formula, system, method, remark, "infrared intensity I_⊥ (per cell, field perpendicular to the surface plane) [km/mol]"
hydroxylated (101) face of α-cristobalite SiO2 with 4.9 OH nm⁻² present as single silanols, "band of the O-H stretch of weakly hydrogen-bonded OH bonded to Si (mixed with the O-H stretch of weakly hydrogen-bonded OH bonded to La and Si; one mode per cell) at the reacting site after the step La-O-H* + Hf(NMe2)4 → La-O-Hf(NMe2)3* + HNMe2 (earlier: LaCp3 binds at O-H and loses Cp as CpH, then H2O replaces the grafted group's Cp with OH, releasing CpH (twice)), 1.6 nm² supercell", rev-vdW-DF2, "not checked against measurements; other bonds also changed, which the equation doesn't show; the product may have lower forms", 8.2